Computed values

Formula & System & Theory & Remark & Result \\
\hline
freestanding HfO2 membrane with (101) faces and 2 cation layers, derived from the tetragonal P42/nmc polymorph & clean slab, indexed to a 3.6 × 3.6 × 5.2 Å bulk cell & r2SCAN+rVV10 & not checked against measurements & ⟨M–O⟩ bond length of 3-coordinated surface O atoms 2.21 Å; mean QTAIM charge of surface O with 3 nearest-neighbour cations -1.35 e; ⟨M–O⟩ bond length of 4-coordinated surface O atoms 2.17 Å; mean QTAIM charge of surface O with 4 nearest-neighbour cations -1.32 e \\
cleavage of the (CF3)2CFCO–CF3 bond in gas-phase C5F10O & parent molecule: perfluoro(3-methyl-2-butanone) & PBE0-D3(BJ)//ωB97X-D3(BJ) & not checked against measurements & bond dissociation energy D_0 3.27 eV \\